DFT results

compound; system; theory; remark; maximum Cl–Ru–Cl valence angle [°]
gaseous RuMeCl3⁻; doublet, anion of: trichloro(methyl)ruthenium; ωB97X-D3(BJ); a ground state's spin is unsure; 150